DFT results

We ran r2SCAN on tin-site sodium in α-SnO (charge -1, atom: Sn with 4 O at 2.16 to 2.28 Å, 3.4 Å from the defect) and found that its ground-state partial charge on tin from Bader analysis is 1.32 e and its Bader charge difference Δq of Sn (defective minus pristine crystal) is 0.00 e. We ran LAK on r2SCAN geometries on a Zn atom (bonded to 4 O at 1.96 to 2.02 Å) in amorphous In-Ga-Zn oxide (In:Ga:Zn = 2:1:3) (defect-free, quenched sample 3) (remark: such values missed their lab check; a learned potential made the glass) and found that its nuclear quadrupole coupling constant C_Q of ⁶⁷Zn is 21.8 MHz. We ran r2SCAN ΔSCF on r2SCAN+rVV10 geometries on a Ti atom (bonded to 4 Br, and to 2 Si and 2 Ti of the surface) of intact adsorbed TiBr4 on clean C54 TiSi₂(001) surface (adsorption density 0.64 nm⁻²) (remark: its lab check passed, but had no case like this; the thin slab distorts; the surface is metastable, as it has a lower form; partly dissociated, with a bond stretched by over 18%; its calibration, in a metal, may not carry over; less sure for a transition metal in a compound) and found that its Ti 2p3/2 BE (vs. E_F, one-point calibration to experiment) is 454.34 eV. When an O atom (bonded to 3 In and 1 Zn; 2.38 Å from the defect) at an O vacancy holding one H (charge -1; as H on metal; the missing O was bonded to 4 In; nearest metals In at 2.0 Å, In at 2.2 Å, In at 2.3 Å, In at 2.6 Å and Zn at 3.5 Å) in amorphous ternary oxide containing indium and zinc in a mole ratio of 2 to 1 is calculated with r2SCAN (remark: such values missed their lab check; a learned potential made the glass; it may ionize in a larger cell; metals trap two of the electrons, and in HSE06 such forms are almost never as stable as charge +1), the C_Q(¹⁷O) is 4.87 MHz and the EFG asymmetry parameter η is 0.45. We ran HSE06 on the nitrogen–nitrogen complex (N_O–N_O) in zircon (ZrSiO₄) (charge +1, spin 1/2, about C1 symmetry, nucleus: Si with 3 O at 1.60 to 1.61 Å and 1 N at 1.78 Å, 1.78 Å from the atom with the most spin) (remark: a lower, rearranged state exists; the isotropic part lacks core polarization) and found that its isotropic hyperfine constant a(²⁹Si) is 21.0 MHz and its ²⁹Si anisotropic HFCC A_aniso (A∥ = A_iso + 2A_aniso) is -0.62 MHz. We ran r2SCAN+rVV10 on H-capped 4H-SiC(0001) with 9.2 H per nm² swapped for I (one H on every top Si before exchange) (0.98 nm² supercell) (remark: a rebuilt layer, which a real surface needn't reach; from a provisional projection; on the hexagonally stacked one of this polytype's two terraces) and found that its mean ICOHP of the intact Si–C back bonds before modification, for surface Si bonded to 1 I of the added atoms is -7.02 eV and its ⟨ICOHP⟩ of intact Si–C backbonds, after modification, surface Si with 1 added I is -7.27 eV. We ran optB88-vdW//rev-vdW-DF2 on the reaction Rh(C2H4)2(acac)* → Rh(C2H4)2* + acac* on Rh(111) precovered with 15.9 Zn per nm² (1.57 nm² cell, acac: acetylacetonate) (remark: the same calculation in rev-vdW-DF2 missed its lab check on clean surfaces' barriers; DFT didn't follow the whole path; it binds differently on the clean surface) and found that its change in apparent activation energy relative to the clean surface, both measured from the gas phase is 1.71 eV. We ran r2SCAN ΔSCF on r2SCAN+rVV10 geometries on a C atom (bonded to 3 H and C; C-C 1.53 Å; one of 3 alike) of intact adsorbed SiH3(NiPr2) on clean (10-10)-oriented AlN surface (adsorption density 1.08 nm⁻²) (remark: its lab check passed, but had no case like this; at best metastable, as a reacted form is lower) and found that its C 1s BE (vs. E_vac of the adsorbate-free surface, one-point calibration to experiment) is 290.68 eV. When the gas-phase dissociation Co(acac)(C4H6) → Co(acac) + 1,3-C4H6 (acac: acetylacetonato, ligand: butadiene) is calculated with PBE0-D3(BJ)//ωB97X-D3(BJ) (remark: not checked against measurements), the bond cleavage energy at 0 K is 2.09 eV. When the gas-phase dissociative ionization e⁻ + P(NH2)(OtBu)2 → P(NH2)(OtBu) + OtBu⁺ (rearranged) + 2 e⁻ is calculated with ωB97M-V//ωB97X-D3(BJ) (remark: not checked against measurements), the reaction threshold energy from thermochemistry at 0 K is 9.74 eV. We ran r2SCAN on the yttrium–fluorine complex (Y_Al–F_O) in alpha-Al₂O₃ [R-3c] (minimum-energy configuration at every charge state) (remark: its two charges lie on unlike sites or axes; not checked against measurements) and found that its trap level E_t − E_v (1+/1-) is 6.23 eV, its ∂(ε(+1/-1) − E_VBM)/∂P is 14 meV/GPa and its pressure coefficient of E_C − ε(+1/-1) is 36 meV/GPa. We ran DD-r2SCAN on silicon-site silver in zinc blende Si₀.₅Ge₀.₅ (ordered-alloy cell, N↑ − N↓ equivalent to 1 μB with defect charge 0 and 2 μB with defect charge -1) (remark: the spin is unsure) and found that its ΔQ (0/-1) is 1.80 amu^½ Å and its maximum ionic displacement between the 0 and -1 charge states is 0.08 angstrom. When the vacancy–beryllium complex (V_C–Be_C) in C [Fd-3m] (total spin moment of 2 μB in the -2 charge state and 1 μB in the -3 charge state) is calculated with DD-r2SCAN (remark: an unsure charge correction; from an extrapolated curve; such barriers missed their lab check, and real ones can be far lower), the E_b,n (classical, CC diagram, q = -2 before capture) is 0.17 eV. When F on O's site next to La on Hf's site in monoclinic HfO2 [P21/c] (in its lowest form at each charge) is calculated with DD-r2SCAN (remark: not checked against measurements), the lowest eigenvalue of the elastic dipole tensor in charge state 0 (positive for lattice expansion) is 14.1 eV, the P_2 (q = 0), elastic dipole tensor eigenvalue with P_1 ≤ P_2 ≤ P_3 (positive for expansion) is 22.5 eV and the P_1 in the 0 charge state (elastic dipole principal values ordered P_1 ≥ P_2 ≥ P_3, positive for dilatation of the crystal) is 23.8 eV. We ran RPBE on r2SCAN+rVV10 geometries on a shorted capacitor of wurtzite Al0.67Sc0.33N (0001) between Mo(110) electrodes (8 cation planes thick, ordered alloy with zigzag chains of the rarer cation, bcc Mo strained to fit the film, single domain, with Si in place of all the outermost cations at its top interface, polarized away from the top interface) (remark: the same calculation in HSE06 missed its lab check; an interface reacted) and found that its Φ_n (P pointing away from the interface) is 0.68 eV, its electron barrier height for polarization directed toward the interface is 1.19 eV, its hole SBH at the interface on the tail side of the polarization vector is 2.15 eV and its depth of the valence-band maximum below the electrode Fermi level (P toward the interface) is 1.64 eV. When the reaction Ta-O + HBr → Ta-Br + H-O of one molecule with one Ta-O bond in Ta₂O₅ (amorphous) (attack at Ta 5-fold coordinated by O, leaving O 2-fold coordinated by Ta with a 147° bond angle, one 1.9 Å bond chosen for low TS and product energies) is calculated with transition-state theory on r2SCAN+rVV10 (remark: not checked against measurements; a learned potential made the glass; the search is unsure in glasses with a metal; the attacked bond doesn't fully break; no tunnelling or back reaction), the log₁₀ k (k in s⁻¹, from the reactant complex, 400 °C) is 11.1, the log10(r/s⁻¹) for the per-bond rate r at 400 °C and an equilibrium gas pressure of 1 bar is 0.3, the log₁₀ k (k in s⁻¹, from the reactant complex, 900 °C) is 11.7 and the log10(r/s⁻¹) for the per-bond rate r at 900 °C and an equilibrium gas pressure of 1 bar is 2.4. We ran HSE06 ΔSCF on r2SCAN geometries on a Zn atom (neighbours O at 1.95, 1.97, 2.06 and 2.08 Å; nearest metal Ga at 3.05 Å; 3.1 Å from the defect) at an O vacancy (charge +2; the missing O was bonded to 1 In, 1 Ga and 1 Zn; nearest metals Ga at 2.0 Å, Zn at 2.3 Å, In at 2.8 Å, Ga at 3.1 Å and Zn at 3.1 Å) in amorphous indium gallium zinc oxide with an atomic ratio of In:Ga:Zn = 1:4:1 (remark: not checked against measurements; a learned potential made the glass; includes a lasting rearrangement of the glass; without the cell's charged background, about 0.2 eV higher per unit of positive charge) and found that its E_B(Zn 2p) − ⟨E_B(Zn 2p, defect-free film)⟩ is 0.53 eV. We ran r2SCAN on an In atom (bonded to 6 O; 3.71 Å from the defect) at interstitial H (charge -1; as H on metal; nearest metals Zn at 1.6 Å, Zn at 1.7 Å, In at 2.8 Å, Zn at 2.8 Å and Zn at 3.3 Å) in amorphous ternary oxide containing indium and zinc in a mole ratio of 1 to 2 (remark: not checked against measurements; a learned potential made the glass; usually not the lowest form at this charge; without the cell's charged background, about 0.2 eV higher per unit of positive charge; with the core hole its sign may differ) and found that its initial-state In 1s core-level shift (CLS) from the mean In binding energy in the defect-free film is -0.16 eV and its initial-state ΔBE(In 1s) vs. the same atom without the defect is -0.03 eV. When the etch reaction InF3(s) + 3 Htfac(g) → In(tfac)3(g) + 3 HF(g) (tfac = trifluoroacetylacetonate) of bulk crystalline InF₃ [R-3c] is calculated with r2SCAN+rVV10, the overall ΔE per removed atom is 1.83 eV. When a Ga atom (bonded to 4 O; 3.86 Å from the defect) at an O vacancy (charge +2; the missing O was bonded to 1 Ga and 2 Zn; nearest metals Zn at 1.9 Å, Ga at 2.4 Å, Zn at 2.4 Å, Ga at 2.7 Å and Zn at 2.8 Å) in amorphous Ga-Zn oxide (Ga:Zn = 1:1) is calculated with LAK on r2SCAN geometries (remark: such values missed their lab check; a learned potential made the glass), the gallium-71 quadrupolar coupling C_Q is 21.0 MHz. We ran r2SCAN+rVV10 on one H2 molecule in CaMgSi₂O₆ (amorphous) (guest stationary in the most stable position of one cell, its centre 2.62 Å from the nearest atom of the empty glass, nearest guest–host pair H–O at 2.38 Å) (remark: a learned potential made the glass) and found that its QTAIM charge of the molecule is -0.01 e, its guest molecule bond length is 0.748 angstrom, its displacement of the most displaced atom of the amorphous host is 0.07 angstrom and its strain energy E_strain of the host glass is 0.02 eV. We ran r2SCAN+rVV10 on the etch step CF4(g) → CF3 (on 3 Ti) + F (on 3 Ti) (CF4 breaking its C-F bond) on bare TiN(111), ending in Ti (0.93 nm² cell) (remark: r2SCAN+rVV10's magnetism here may be an artefact) and found that its Bader charge of the reacting C atom at the transition state is 2.46 e and its Bader charge of the reacting F atom at the transition state is -0.73 e. When the aqueous oxidation of the Si-Si bond of SiF3-SiH2SiH3 (a cluster model of silicon) by HO2⁻ (3 further explicit waters, etchant at 1 mol/L, multistep oxidation) is calculated with ωB97M-V/SMD//B3LYP-D4 (remark: this method missed its lab check), the electronic energy of the fourth transition state relative to the separated reactants (2 Si-O bonds form, Si-Si breaks, O-O breaks and H transfer) is -77.5 kJ/mol and the relative electronic energy of the product complex (separated reactants set to zero) is -672.0 kJ/mol. We ran r2SCAN on an O atom (bonded to 3 Ga; 2.71 Å from the defect) at an O vacancy (charge +2; the missing O was bonded to 3 Ga; nearest metals Ga at 1.9 Å, Ga at 2.2 Å, Ga at 2.3 Å, Ga at 3.0 Å and Ga at 3.5 Å) in amorphous Ga-Zn oxide (Ga:Zn = 5:1) (remark: such values missed their lab check; a learned potential made the glass) and found that its C_Q(¹⁷O) is 4.23 MHz and its EFG asymmetry parameter η is 0.50.